Calculated properties

When iron titanium oxide (FeTiO3) (space group Cc, No. 9) is calculated with r²SCAN+U and HSE06, the C44 is 61.7 GPa, the C55 is 63.4 GPa, the C66 is 80.3 GPa, the C15 is -26.1 GPa, the C25 is 8.7 GPa and the C35 is -6.8 GPa.
When BaB5O7F3 (space group Cmc21) is calculated with DFT (r2SCAN), the C44 is 7.0 GPa, the C55 is 89.6 GPa and the C66 is 5.6 GPa.
We ran DFT (r2SCAN) on Al4CO4 (space group Cmc2_1, No. 36) and found that its C11 is 301 GPa, its C12 is 99.3 GPa, its C13 is 101 GPa, its C22 is 180 GPa, its C23 is 87.3 GPa and its C33 is 218 GPa.
We ran DFT (r2SCAN) on P2Se2O9 (space group Cc, No. 9) and found that its C11 is 185 GPa, its C12 is 49.3 GPa, its C13 is 22.6 GPa, its C22 is 93.8 GPa, its C23 is 30.6 GPa and its C33 is 98.7 GPa.
When lanthanum aluminum telluride (LaAlTe2) (space group Pm, No. 6) is calculated with r²SCAN+rVV10 and r²SCAN, the C44 is 36.2 GPa, the C55 is 35.6 GPa, the C66 is 50.3 GPa, the C15 is -3.4 GPa, the C25 is -2.0 GPa and the C35 is -5.7 GPa.
We ran DFT (r2SCAN) on BiAl(BO3)2 (space group C2, No. 5) and found that its C46 is -3.6 GPa.
When ZnMnAl4Se8 (space group P-4) is calculated with r²SCAN+rVV10 and HSE06, the C11 is 63.4 GPa, the C12 is 30.4 GPa, the C13 is 36.8 GPa, the C33 is 67.0 GPa, the C44 is 36.1 GPa and the C66 is 32.3 GPa.
When strontium magnesium bismuth antimonide (Sr2MgBiSb) (space group Cmc2_1, No. 36) is calculated with r²SCAN+rVV10 and r²SCAN, the C44 is 17.2 GPa, the C55 is 28.7 GPa and the C66 is 31.6 GPa.
When Cu2V2O7 (space group Fdd2) is calculated with PBEsol+U, the C11 is 65.1 GPa, the C12 is 59.6 GPa, the C13 is 77.2 GPa, the C22 is 91.9 GPa, the C23 is 74.4 GPa and the C33 is 203 GPa.
When InB5O8(OH)2 (space group C2, No. 5) is calculated with DFT (r2SCAN), the C46 is -6.1 GPa.
When zinc manganese fluoride (ZnMnF4) (space group Pnc2, No. 30) is calculated with r²SCAN+U and HSE06, the C11 is 142 GPa, the C12 is 86.8 GPa, the C13 is 64.0 GPa, the C22 is 121 GPa, the C23 is 83.8 GPa and the C33 is 120 GPa.
When wurtzite-derived orthorhombic ZnSnN2 (space group Pna2_1, No. 33) is calculated with DFT (r2SCAN), the C44 is 62.1 GPa, the C55 is 59.4 GPa and the C66 is 69.7 GPa.